Within HSE06, Ba2InTaO6 [Fm-3m] is found to have a calculated direct gap E_g^dir of 5.97 eV, a calculated band-gap energy (incl. SOC) of 5.88 eV, a ρ of 7.77 g/cm3 and an energy above the convex hull of competing phases of -65 meV atom⁻¹.
cubic K2Sn2O3 was studied in HSE06, where its calculated direct gap E_g^dir equals 1.79 eV.
CuAu3S2 [R-3m] was studied in HSE06, where its calculated direct gap E_g^dir equals 2.70 eV.
Na2Ge(BO3)2 [R-3m] was studied in HSE06, where its calculated direct gap E_g^dir equals 4.04 eV.
Within r2SCAN, BaHf2GeS6 [Pmc21] is found to have a calculated direct gap E_g^dir of 1.20 eV and a calculated band-gap energy (incl. SOC) of 1.20 eV.
chalcopyrite GaAlAs2 [I-42d] was studied in HSE06, where its calculated direct gap E_g^dir equals 2.02 eV.
Within r2SCAN, Cs4ThO4 [C2/m] is found to have a calculated direct gap E_g^dir of 1.73 eV.
Within r2SCAN+rVV10, Ba2VN3 [Cmce] is found to have a calculated direct gap E_g^dir of 1.80 eV.
Within HSE06, LiGeAsTe3 [P3m1] is found to have a calculated direct gap E_g^dir of 1.00 eV.
Within r2SCAN+U, rhombohedral GaF3 is found to have a calculated direct gap E_g^dir of 6.24 eV. Measurements on it find a band gap of 9.8 eV.
Li2SeCl6 [P-31m] was studied in r2SCAN, where its calculated direct gap E_g^dir equals 2.73 eV.
Si7PH7 [Pm] was studied in HSE06, where its calculated direct gap E_g^dir equals 2.35 eV.
LuOF [R-3m] was studied in HSE06, where its calculated direct gap E_g^dir equals 6.53 eV.
NaCd2SbTe [P-3m1] was studied in HSE06, where its calculated direct gap E_g^dir equals 0.69 eV.
Ag2AlBS4 [I-4] was studied in HSE06, where its calculated direct gap E_g^dir equals 3.41 eV.
TlTaF6 [R-3] was studied in HSE06, where its calculated direct gap E_g^dir equals 6.31 eV.
Ag2ZnI4 [Pmn21] was studied in r2SCAN, where its calculated direct gap E_g^dir equals 2.61 eV.
NaTiSbO5 [Cc] was studied in HSE06, where its calculated direct gap E_g^dir equals 4.09 eV.
Rb2TlInF6 [I4/m] was studied in HSE06, where its calculated direct gap E_g^dir equals 5.75 eV.
HgNbO3 [I4122] was studied in HSE06, where its calculated direct gap E_g^dir equals 3.95 eV.
KNaB2O4 [R3] was studied in HSE06, where its calculated direct gap E_g^dir equals 6.04 eV.
CsPtTlP2 [Cmcm] was studied in HSE06, where its calculated direct gap E_g^dir equals 1.14 eV.
Within HSE06, Zn2(SO4)S [I-42d] is found to have a calculated direct gap E_g^dir of 5.11 eV.
ZnIn2SnTe4 [P3m1] was studied in HSE06, where its calculated direct gap E_g^dir equals 0.53 eV.